Simulation summary

crystal, space group, case, method, remark, result
Ba2Ag2Bi2SeS5, "Pm, No. 6", -, SCAN+rVV10, doubtful: it includes the strain energy of another functional's geometry, mixing energy relative to BaAgBiSe3 and BaAgBiS3 in the P21/m structure 3.057 meV atom⁻¹
HfZr4, Immm, -1% biaxial strain in the (010) plane, HSE06 hybrid DFT, without LO-TO splitting, top zone-centre optical mode 185 cm^-1
Cu2HfS3, "C2/m, No. 12", -, r2SCAN meta-GGA, without LO-TO splitting, top zone-centre optical mode 368 cm^-1
Ti4AlSiN2, "P-6m2, No. 187", -, DFT-LDA, doubtful: it includes the strain energy of another functional's geometry, enthalpy of formation -1.58 eV atom⁻¹